Simulation summary

Crystal; Space group; Theory; Result
tetragonal ordered Cd0.5Hg0.5S; I-42d, #122; DFT (PBEsol); "G_Hill 16.71 GPa; polycrystalline Young's modulus (Hill) 45.92 GPa; C11 72.89 GPa; C12 54.77 GPa; C13 55.02 GPa"
CuAg2Al3O6; C2/m; DFT (PBEsol); "G_Hill 70.33 GPa; polycrystalline Young's modulus (Hill) 185.9 GPa; highest phonon frequency at q = 0 for the cell used in the calculation 716.9 cm^-1; E_mix (ref. CuAlO2 and AgAlO2, both R-3m) 12.30 meV per atom; Hill-averaged Poisson ratio 0.322; longitudinal sound velocity vl (polycrystalline) 6.705 km s⁻¹"
rhombohedral GeBi2Se4; R-3m, #166; GFN1-xTB (tight binding); "G_Hill 21.33 GPa; polycrystalline Young's modulus (Hill) 56.74 GPa; C11 99.08 GPa; C12 40.27 GPa; C13 41.85 GPa; C33 65.11 GPa"
monoclinic Lu2S2O6ClF; Pm, #6; SevenNet-0 (machine-learned potential); "G_Hill 19.46 GPa; polycrystalline Young's modulus (Hill) 50.89 GPa; highest phonon frequency at q = 0 for the cell used in the calculation 928.4 cm^-1; Hill-averaged Poisson ratio 0.307; longitudinal sound velocity vl (polycrystalline) 3.995 km s⁻¹; shear sound speed (polycrystalline) 2.107 km s⁻¹"
monoclinic Ba2Cu2SSe2; C2/m, #12; PET-OMAD-S (machine-learned potential); "G_Hill 24.13 GPa; polycrystalline Young's modulus (Hill) 62.23 GPa; Hill-averaged Poisson ratio 0.289; longitudinal sound velocity vl (polycrystalline) 3.695 km s⁻¹; shear sound speed (polycrystalline) 2.013 km s⁻¹; Debye temperature from elastic constants 233.1 K"
Sc2InAlN4; Cm; PET-OMat-S (machine-learned potential); "G_Hill 119.1 GPa; polycrystalline Young's modulus (Hill) 296.1 GPa; Hill-averaged Poisson ratio 0.243; longitudinal sound velocity vl (polycrystalline) 8.097 km s⁻¹; shear sound speed (polycrystalline) 4.717 km s⁻¹; Debye temperature from elastic constants 697.2 K"
monoclinic lanthanum dititanate; C2/m, #12; DFT (PBEsol); "G_Hill 25.35 GPa; polycrystalline Young's modulus (Hill) 69.79 GPa; Hill-averaged Poisson ratio 0.376; longitudinal sound velocity vl (polycrystalline) 5.322 km s⁻¹; shear sound speed (polycrystalline) 2.369 km s⁻¹"
trigonal Zr3CN2; P-3m1, #164; PET-OMAD-S (machine-learned potential); "G_Hill 144.1 GPa; polycrystalline Young's modulus (Hill) 357.3 GPa; C11 412.3 GPa; C12 127.1 GPa; C13 150.4 GPa; C33 380.8 GPa"
monoclinic WNbAs2P2; Cm, #8; PET-OMAD-S (machine-learned potential); "G_Hill 91.06 GPa; polycrystalline Young's modulus (Hill) 227.5 GPa; Hill-averaged Poisson ratio 0.249; longitudinal sound velocity vl (polycrystalline) 5.702 km s⁻¹; shear sound speed (polycrystalline) 3.296 km s⁻¹; Debye temperature from elastic constants 431.1 K"
orthorhombic Ti3NbN2; Imm2, #44; PET-OMat-S (machine-learned potential); "G_Hill 78.77 GPa; polycrystalline Young's modulus (Hill) 205.9 GPa; Hill-averaged Poisson ratio 0.307; longitudinal sound velocity vl (polycrystalline) 7.113 km s⁻¹; shear sound speed (polycrystalline) 3.755 km s⁻¹; Debye temperature from elastic constants 530.1 K"
tetragonal NbPt3; I4/mmm, #139; PET-OMat-S (machine-learned potential); "G_Hill 98.41 GPa; polycrystalline Young's modulus (Hill) 260.5 GPa; C11 330.3 GPa; C12 201.0 GPa; C13 203.0 GPa; C33 341.0 GPa"
trigonal GaPbO3; P-31m, #162; MACE-MPA-0 (machine-learned potential); "G_Hill 16.33 GPa; polycrystalline Young's modulus (Hill) 41.18 GPa; C11 128.2 GPa; C12 45.65 GPa; C13 4.83 GPa; C33 16.24 GPa"
triclinic CaBO3; P1, #1; MACE-MPA-0 (machine-learned potential); "G_Hill 31.11 GPa; polycrystalline Young's modulus (Hill) 79.44 GPa; Hill-averaged Poisson ratio 0.277; longitudinal sound velocity vl (polycrystalline) 6.195 km s⁻¹; shear sound speed (polycrystalline) 3.441 km s⁻¹; Debye temperature from elastic constants 491.6 K"
YScAgIn; F-43m; SevenNet-l3i5 (machine-learned potential); "G_Hill 14.01 GPa; polycrystalline Young's modulus (Hill) 39.14 GPa; C11 75.84 GPa; C12 56.56 GPa; C44 18.00 GPa; Hill-averaged Poisson ratio 0.396"
monoclinic MgVAsO2F8; Cm, #8; PET-OMat-S+D3(BJ) (machine-learned potential); "G_Hill 13.00 GPa; polycrystalline Young's modulus (Hill) 33.64 GPa; Hill-averaged Poisson ratio 0.294"
CoCu3; R-3m; PET-OMat-S (machine-learned potential); "G_Hill 58.68 GPa; polycrystalline Young's modulus (Hill) 156.1 GPa; C11 261.7 GPa; C12 119.3 GPa; C13 87.99 GPa; C33 265.0 GPa"